Ti7AlO12 (P1, No. 1) was studied in SevenNet-0 (machine-learned potential), where its polycrystalline shear wave velocity equals 3.528 km s⁻¹ and its Debye characteristic temperature from elastic data equals 546.5 K.